With BEEF-vdW, we obtain for a neutral Pt vacancy (site 3 of 4) in Cu2Pt9Mo [#123] (vs. pure elements, 48 atoms/cell) (remark: doubtful: it includes the strain energy of another functional's geometry) an E_form of 1.1 eV.
With PBEsol, we obtain for Cl on the O site in MgBa2B2O6 [#166] (1 out of 24) a substitution energy E_sub of 5.1 eV.
With HISS, we obtain for a neutral In-on-Sc antisite (10-fold site) in Sc4In2O [I4/mmm] (35-atom cell) a density of states N(E) averaged over approximately E_F ± 0.4 eV of 0.229 states/eV per atom.
Calculations on Y on the La site in AuPd3La2As4 [#21] (1 out of 6) with r²SCAN yield a substitution energy E_sub of 0.9 eV.
Calculations on a neutral Te vacancy (next to 6 Pb) in Pb2SrTe3 [#164] (vs. pure elements, 24 atoms/cell) with r²SCAN yield an E_form of 2.6 eV.
With mTASK, we obtain for MgLa2Rh4Si3 [P-4m2] a density of states N(E) averaged over approximately E_F ± 0.4 eV of 0.508 states/eV per atom.
Calculations on Y on the Sr site in CuSrTeF [#129] (dopant: Y, 12.5%) with r²SCAN yield a calculated largest spacing between adjacent energy levels near the Fermi level of 1.658 eV and a calculated gap between the highest occupied and lowest unoccupied levels of 0.000 eV.
Calculations on a neutral Y vacancy (next to 8 Mg and 6 Y) in Mg2Y3Sc [P4/mmm] (54-atom cell) with HSE06 yield a density of states N(E) averaged over approximately E_F ± 0.4 eV of 0.998 states/eV per atom.